Calculated properties

At the r²SCAN level, PdIrSr2N [P4/mmm] shows a reflectance dip wavelength of 580 nm and a reflectance at the dip of 48 %.

According to r²SCAN, PtNiVNb [Pmmm] has a reflectance dip wavelength of 480 nm and a reflectance at the dip of 54 %.

At the r²SCAN level, ZnV2 [Fmmm] shows a reflectance dip wavelength of 440 nm and a reflectance at the dip of 52 %.

At the r²SCAN level, TiPd2Ag [P4/mmm] shows a reflectance dip wavelength of 480 nm and a reflectance at the dip of 48 %.

According to r²SCAN, RuMoV4 [P4/mmm] has a reflectance dip wavelength of 500 nm and a reflectance at the dip of 59 %.

At the r²SCAN level, Rh8ScY3 [R3m] shows a reflectance dip wavelength of 530 nm and a reflectance at the dip of 61 %.

At the r²SCAN level, Mg3Ru2IrSn3 [P-62m] shows a reflectance dip wavelength of 450 nm and a reflectance at the dip of 35 %.

At the r²SCAN level, AuCu3Ca2As4 [P-4m2] shows a reflectance dip wavelength of 580 nm and a reflectance at the dip of 39 %.

According to r²SCAN, Cu4Yb2As3 [P-62m] has a reflectance dip wavelength of 670 nm and a reflectance at the dip of 35 %.

According to r²SCAN, Ga3Zn2Ba [P6/mmm] has a reflectance dip wavelength of 580 nm and a reflectance at the dip of 61 %.

According to r²SCAN, ZrMg4 [I4/mmm] has a reflectance dip wavelength of 650 nm and a reflectance at the dip of 63 %.

At the r²SCAN level, Au2RhHf [Pmmn] shows a reflectance dip wavelength of 540 nm and a reflectance at the dip of 46 %.

At the r²SCAN level, AlGaNi4Zr2 [P-3m1] shows a reflectance dip wavelength of 660 nm and a reflectance at the dip of 41 %.

According to r²SCAN+rVV10, Pb2Cs3Br9 [P-3m1] has a reflectance dip wavelength of 660 nm and a reflectance at the dip of 8 %.

At the r²SCAN level, Cu2ScAs2 [P-3m1] shows a reflectance dip wavelength of 520 nm and a reflectance at the dip of 31 %.

According to r²SCAN, Mg4Hf [I4/mmm] has a reflectance dip wavelength of 630 nm and a reflectance at the dip of 66 %.

At the r²SCAN level, Rh4B3 [R-3m] shows a reflectance dip wavelength of 410 nm and a reflectance at the dip of 43 %.

According to r²SCAN, AuAg5Ba6 [Cmmm] has a reflectance dip wavelength of 640 nm and a reflectance at the dip of 24 %.

At the r²SCAN level, CrRh [Cmmm] shows a reflectance dip wavelength of 450 nm and a reflectance at the dip of 58 %.

According to r²SCAN+rVV10, IrTiSe4 [C2/m] has a reflectance dip wavelength of 540 nm and a reflectance at the dip of 36 %.

At the r²SCAN level, Au3Sc5 [P63/mcm] shows a reflectance dip wavelength of 440 nm and a reflectance at the dip of 42 %.

According to r²SCAN, Al4AuCo3 [P4/mmm] has a reflectance dip wavelength of 700 nm and a reflectance at the dip of 34 %.

According to r²SCAN, AlNiBa [P213] has a reflectance dip wavelength of 420 nm and a reflectance at the dip of 43 %.

According to r²SCAN, TlPd6Ti [P4/mmm] has a reflectance dip wavelength of 400 nm and a reflectance at the dip of 62 %.